Computed values

the transition state of the gas-phase oxidative addition IrCp + NH3 → IrH(NH2)Cp, triplet path by ωB97X-D3(BJ) → r(N–H) for the bond being broken 1.41 Å, MBO of the breaking N–H bond 0.40, bond-forming Ir···N distance 2.02 Å, MBO of the forming Ir–N bond 0.72, bond-forming Ir···H distance 1.68 Å, MBO of the forming Ir–H bond 0.60
single W adatom on the Pd(100) surface by transition-state theory on r2SCAN+rVV10 with PBEsol's prefactor (remark: this method missed its lab check on barriers; the adatom is metastable, as it's lower once it enters or rearranges the surface; the slab's magnetism may be an artefact; the prefactor is assumed, and may be tenfold off; only a scale, as the barrier is under 3 kT) → atomic exchange rate per path, adatom with surface atom, at 25 °C 3.9e+12 s⁻¹, atomic exchange rate per path, adatom with surface atom, at 100 °C 3.9e+12 s⁻¹, atomic exchange rate per path, adatom with surface atom, at 250 °C 3.9e+12 s⁻¹, atomic exchange rate per path, adatom with surface atom, at 400 °C 3.9e+12 s⁻¹
zinc-blende CSi, Co substitutional on Si (CoSi), M_tot = 0 μ_B at q = +1, M_tot = 1 μ_B at q = 0 by r2SCAN (remark: this method missed its lab check) → (0/+) CTL above the VBM 0.92 eV, (0/+) CTL below the CBM 0.81 eV
amorphous gallium zinc oxide with an atomic Ga:Zn ratio of 5:1, O atom (bonded to 2 Ga and 1 Zn; 3.60 Å from the defect) at interstitial H (charge +1; as a hydroxyl; nearest metals Ga at 2.4 Å, Ga at 2.5 Å, Ga at 2.9 Å, Ga at 3.0 Å and Ga at 3.0 Å) by r2SCAN (remark: such values missed their lab check; a learned potential made the glass) → ¹⁷O quadrupolar coupling constant C_Q 4.78 MHz, quadrupole asymmetry parameter η 0.53
alpha-quartz O2Si, Ge–O complex (Ge_Si–O_i), minimum-energy configuration at every charge state by HSE06 (remark: the supercell may bias an open shell's anisotropy; not checked against measurements) → defect level E(0/-1) − E_v, hydrostatic strain with ΔV/V₀ = -1.5% 3.867 eV, defect level E(0/-1) − E_v, hydrostatic strain with ΔV/V₀ = +1.5% 3.882 eV, defect level E(0/-1) − E_v, (001) biaxial strain of -2% 3.890 eV, (0/-1) charge transition level above the VBM at -1% strain under uniaxial stress along [100], most favorable defect orientation 3.873 eV, (0/-1) charge transition level above the VBM at +1% strain under uniaxial stress along [100], most favorable defect orientation 3.854 eV
amorphous indium gallium oxide with an atomic In:Ga ratio of 1:5, In atom (bonded to 5 O and 1 H; to 5 O without the defect; 2.17 Å from the defect) at an O vacancy with one H 3.0 Å away (charge -1; as H on metal; the missing O was bonded to 3 Ga; the metals nearest to the vacant site are Ga at 1.4 Å, Ga at 1.7 Å, Ga at 2.2 Å, Ga at 3.5 Å and Ga at 3.5 Å) by r2SCAN (remark: such values missed their lab check, which had only other elements; a learned potential made the glass; metals trap two of the electrons, and in HSE06 such forms are almost never as stable as charge +1; includes a lasting rearrangement of the glass) → C_Q(¹¹⁵In) 219 MHz, quadrupole asymmetry parameter η 0.65
rock-salt MgO, vanadium substitutional on Mg, 1 × 10^20 defects per cm^3, each with charge +1 and 2 unpaired electrons, no phonon scattering by free carriers by PBEsol (partly with r2SCAN force constants) + T-matrix and Boltzmann transport (remark: the same calculation in r2SCAN missed its lab check on dopants that give free carriers; leaves out scattering by the defect's spin or reorientation; sensitive to a small gap between the defect's levels) → mode-averaged phonon scattering rate at 2 THz due solely to defect-induced mass disorder 0.14 ns⁻¹, mode-averaged phonon scattering rate at 3 THz due solely to defect-induced mass disorder 0.91 ns⁻¹, mode-averaged phonon scattering rate at 4 THz due solely to defect-induced mass disorder 4.4 ns⁻¹, mode-averaged phonon scattering rate at 6 THz due solely to defect-induced mass disorder 86 ns⁻¹, mode-averaged phonon scattering rate at 8 THz due solely to defect-induced mass disorder 38 ns⁻¹, mode-averaged phonon scattering rate at 12 THz due solely to defect-induced mass disorder 16 ns⁻¹
Mo substituting for Ti at the coincidence interface of C54 TiSi2(001) with Si-terminated 3C-SiC(111), one solute in every 0.59 nm², 3:7 surface cells coincident, 10.7° twist, SiC lattice strained by 1.6% and 1%, axes ordered from a (shortest) to c (longest) by PBEsol (remark: not checked against measurements; an idealized interface, with no sites tried inside the SiC) → solute binding energy at the most stable site relative to a substitutional site in bulk TiSi2, negative if bound 0.04 eV
dimerized Si(100) (2×1) with a single Cl chemisorbed on every dimer atom, one impact of a neutral 75 eV Ar atom, incidence normal to the surface, impact site 0.1 Å from the uppermost Si atom, passing 0.75 Å from Cl sitting 1.9 Å above the top and 0.10 Å from Si sitting at the top, target at 0 K by r2SCAN molecular dynamics (remark: one trajectory, not a mean) → maximum depth d_max of Ar below the topmost host atom (negative above it) -0.34 Å, distance of closest approach between the projectile and any Cl atom 1.35 Å, distance of closest approach between the projectile and any Si atom 1.54 Å, maximum recoil energy of any Si target atom 14.90 eV, maximum recoil energy of any Cl target atom 37.91 eV
wurtzite AlN, N–N complex (N_i–N_i), +1 charge state, S = 1/2, symmetry close to C1 by DD-PBE0 on HSE06 geometries → total spin population on the Al atoms 0.07 electrons, total spin population on the N atoms 0.93 electrons
Ge(100)-(2×1) with coadsorbed OH and H (one pair per dimer, all OH along one edge of the dimer row), band of the rock of CH3 bonded to C (mixed with the rock of CH3 bonded to N; C-C stretch of CH3 bonded to C; the higher in wavenumber of 2 such; 4 modes per cell) at the reacting site after the step O-H* + Hf(NEtMe)4 → O-Hf(NEtMe)3* + HNEtMe, lateral cell size 1.3 nm² by r2SCAN+rVV10 (remark: the product may have lower forms) → harmonic vibrational frequency of the band's lowest mode 1073 cm⁻¹, harmonic wavenumber of the highest mode in the band 1095 cm⁻¹
wurtzite Zn0.67Mg0.33O with Ga on 4.17% of the cation sites and compensating vacancies on 2.08% of the cation sites, stress-free, one quasi-random Zn29Mg16Ga2O48 cell by LDA (remark: not checked against measurements) → basal-plane static dielectric constant at fixed strain 7.63, static k value along c at fixed strain 8.86
NSc [Fm-3m], under uniaxial tension along [110], all other stress components relaxed by PBEsol (remark: past the first instability in r2SCAN) → true stress σ at a tensile strain of 7.5% 24.4 GPa, true stress σ at a tensile strain of 10% 30.3 GPa, true stress σ at a tensile strain of 12.5% 35.1 GPa, true stress σ at a tensile strain of 15% 39.1 GPa, true stress σ at a tensile strain of 17.5% 42.2 GPa, true stress σ at a tensile strain of 20% 44.4 GPa
zircon-type HfO4Si, Al–H complex (Al_Si–H_i), charge -1, spin 1/2, about C1 symmetry, nucleus: Si with 4 O at 1.63 to 1.64 Å, 1.95 Å from the atom with the most spin by PBEsol on HSE06 geometries (remark: this charge is never the stable one; the isotropic part lacks core polarization) → isotropic part of the ²⁹Si hyperfine tensor 15.4 MHz, ²⁹Si anisotropic HFCC A_aniso (A∥ = A_iso + 2A_aniso) -2.01 MHz
amorphous gallium zinc oxide with an atomic Ga:Zn ratio of 1:5, Zn atom (neighbours O at 1.90, 2.01 and 2.17 Å; H at 1.63 Å; nearest metal Zn at 2.62 Å; 1.63 Å from the defect) at an O vacancy holding two H (charge 0; as two H on metals; the missing O was bonded to 1 Ga and 3 Zn; nearest metals Ga at 1.6 Å, Zn at 2.1 Å, Zn at 2.2 Å, Zn at 3.0 Å and Zn at 3.5 Å) by r2SCAN ΔSCF (remark: not checked against measurements; a learned potential made the glass; includes a lasting rearrangement of the glass) → E_B(Zn 2p) − ⟨E_B(Zn 2p, defect-free film)⟩ -0.10 eV
hexagonal MoTe2, Cr interstitial (Cr_i) by DD-RSH-CAM (remark: this charge state isn't settled) → r_min(Cr–Te), charge state q = +2 2.75 Å, r_min(Cr–Mo), charge state q = -1 2.41 Å